IGZO [P2/m], vacant indium site paired with a tungsten dopant on an indium site (Va_In–W_In), Ga and Zn ordered in rows, charge 0, on the In site with 6 O at 2.15 to 2.21 Å and the In site with 6 O at 2.17 to 2.23 Å, atom: W with 6 O at 1.83 to 2.17 Å, part of the defect by r²SCAN ΔSCF (remark: such values missed their lab check, which had only other elements) -> W 4f initial-state CLS vs. W_Ga (q = +3) -1.09 eV
2H-tungsten diselenide, vacant selenium site paired with a nitrogen dopant on a selenium site (Va_Se–N_Se), 2H polytype, at the measured lattice, charge +1, atom: W with 1 N at 1.95 Å and 4 Se at 2.50 to 2.51 Å, 1.9 Å from the defect by r²SCAN ΔSCF (remark: such values missed their lab check, which had only other elements) -> initial-state component of the tungsten 4f XPS chemical shift, referenced to the defect-free host 0.73 eV